Computed values

* W2BiNaSe8 in C2/m, no. 12: sX-LDA calculated minimum vertical band gap 0.300 eV
* HgLi2SiSe4 in Fmm2, no. 42: hybrid DFT (HSE06) V/N 24.0 Å³ per atom
* InAg8 in I4/mmm, no. 139: PET-OMAD-S (machine-learned potential) heat of formation -0.02 eV/atom
* La2Al2Pb3Ge in P3m1, -0.8% uniaxial strain along [11-20]: SG4 electronic density of states near the Fermi level (within about 0.2 eV) 0.543 states/eV per atom
* Ni4Rh3PdAs2P2 in P1, no. 1: HSE12 electronic density of states near the Fermi level (within about 0.4 eV) 0.226 states/eV per atom
* Bi2SnGaAl in P4/nmm, no. 129: PET-OMat-S (machine-learned potential) heat of formation 0.16 eV/atom
* 1T-NbS2, at 1 gigapascals: r2SCAN+D3(BJ) calculated electronic band gap 0.00 eV [experiment: NbS2 (phase not stated) at ambient pressure: band gap 0 eV (a metal, no gap)]
* chalcopyrite CdGeAs2, +1.5% biaxial strain parallel to (110), zero out-of-plane strain: DFT-PBEsol mean nearest-neighbor separation 2.513 angstrom, shortest As–neighbor distance in the first coordination shell 2.471 angstrom, longest center-to-vertex distance in the As coordination polyhedron 2.652 angstrom
* Y12AlSn3 in P4/mmm: optB88-vdW calculated electronic band gap 0.00 eV
* GaIn2BP4 in I-42m, no. 121: DFT-PBEsol polycrystalline shear modulus in the Voigt-Reuss-Hill approximation 47.87 GPa, polycrystalline Young's modulus (Hill) 121.3 GPa, stiffness matrix element C11 126.7 GPa, stiffness matrix element C12 62.46 GPa, stiffness matrix element C13 65.60 GPa
* Fe5Mn2Ti in I4/mmm, no. 139, under biaxial strain of +1.5% in the (001) plane: DFT (r2SCAN) (remark: doubtful) a-axis lattice constant 3.632 angstrom, lattice parameter c 16.12 angstrom, density 6.824 g/cm³, mean nearest-neighbor separation 2.569 angstrom, shortest Mn–neighbor distance in the first coordination shell 2.569 angstrom, longest center-to-vertex distance in the Mn coordination polyhedron 2.711 angstrom
* Sb6TeSe3 in Pm, no. 6: DFT-PBEsol V/N 28.0 Å³ per atom